{"compound": "amorphous HfO2 with 6.7 OH per nm², carrying the product of O-H* + RuCpEt(CO)2 → O-RuEt(CO)2* + CpH", "system": "reaction RuEt(CO)2* + H2 → RuH(CO)2* + C2H6, 1.19 nm² cell", "method": "r2SCAN+rVV10", "remark": "one patch of a glass that a learned potential made; the precursor's own reaction is doubtful", "d_TS(H–C) of the bond formed in the reaction [Å]": 1.72, "d_TS(Ru–H) of the bond formed in the reaction [Å]": 1.64, "transition-state distance of the cleaved H-H bond [Å]": 1.11, "Ru–C separation at the saddle point for the bond that breaks [Å]": 2.24, "lower bound for the imaginary normal-mode frequency of the first-order saddle point [cm^-1]": 854, "ΔE_ZPE of the transition state with respect to the isolated reactants [eV]": 0.10}
{"compound": "clean TiN(100) surface", "system": "reaction GaCl3 → GaCl2* + Cl* at a full inhibitor layer of aniline (bound by aniline → C6H6N* + ½ H2; 4.5 per nm²), 1.78 nm² of surface per supercell", "method": "rev-vdW-DF2//r2SCAN+rVV10", "remark": "not checked against measurements; from a constrained structure, not a true saddle; other bonds change too; the top may be a constrained point on the way into the layer", "apparent activation energy relative to the separated reactants [eV]": 0.40, "shift of the transition-state energy by the inhibitor, inhibited less uninhibited surface, each at its best site [eV]": 3.20}
{"compound": "amorphous SiO2 surface with an OH density of 4.1 nm⁻²", "system": "reaction [C8H17O3P]H* + HfCl4 → [C8H17O3P]HfCl3* + HCl at a full inhibitor layer of octylphosphonic acid (bound by OctPO3H2 + OH* → PC8H18O3* + H2O; 4.1 per nm²), less one molecule per cell,, at a gas pressure of 10 Pa, in a 1.45 nm² simulation cell", "method": "transition-state theory on optB88-vdW//r2SCAN+rVV10", "remark": "not checked against measurements; a higher saddle may lie on the way; from a constrained structure, not a true saddle; one patch of a glass that a learned potential made; the products lie above the transition state; the reference layer relaxed to a lower form; the separated products may be too high; the slab has a lower form; with estimated vibrations", "log10 of the net rate per site in s⁻¹ at 150 °C, for this reaction in the absence of competing ones": 3.4, "log10 of the net rate per site in s⁻¹ at 250 °C, for this reaction in the absence of competing ones": 2.8, "log10 of the net rate per site in s⁻¹ at 350 °C, for this reaction in the absence of competing ones": 2.4}
{"compound": "bare W(110)", "system": "H2O adsorbed on a full inhibitor layer of benzenethiol (bound by PhSH → C6H5S* + ½ H2; 2.0 per nm²), 1.48 nm² cell", "method": "r2SCAN+rVV10", "difference in cell dipole moment, after minus before adsorption (positive if its positive end points outward) [e Å]": -0.01, "work-function shift on adsorption [eV]": 0.02, "ΔE_ZPE of adsorption [eV]": 0.05, "ΔS_ads (harmonic, 250 °C, 1 bar) [J/(mol K)]": -114}